Calculations on Ru3PtNi2 (Pmma) with SevenNet-0 (machine-learned potential) yield a formation energy of 0.10 eV per atom.
Calculations on Co4V3Ge2Si2 (No. 71) with HSE06 yield a formation energy of -0.18 eV per atom.
With MS-B86bl, we obtain for Ni4GeSi (P4/mmm) (remark: doubtful: it includes the strain energy of another functional's geometry) a formation energy of -0.27 eV per atom.
Calculations on Mn3Hg2Se4Te (No. 44) with GGA-PBEsol yield a formation energy of -0.15 eV per atom.
With GGA-PBEsol, we obtain for Al2CoDy (No. 63) a formation energy of -0.53 eV per atom.
With SevenNet-0 (machine-learned potential), we obtain for Zr2NaCl6 (No. 162) a formation energy of -1.68 eV per atom.
With GGA-PBEsol, we obtain for NiMnS2O8 (No. 164) a formation energy of -1.23 eV per atom.
Calculations on Na9NTe3 (No. 221) with PET-OMat-S (machine-learned potential) yield a formation energy of -0.58 eV per atom.
Calculations on Hf3Zr3PdSb2 (P-62m) with vdW-DF-C09 (remark: doubtful: it includes the strain energy of another functional's geometry) yield a formation energy of -0.61 eV per atom.
Calculations on WNi8 (I4/mmm) with GGA-PBEsol yield a formation energy of -0.08 eV per atom.
Calculations on BaSiH6 (No. 225) with r²SCAN yield a formation energy of -0.13 eV per atom.
Calculations on In3AlP2Sb2 (Cm) with r²SCAN yield a formation energy of -0.32 eV per atom.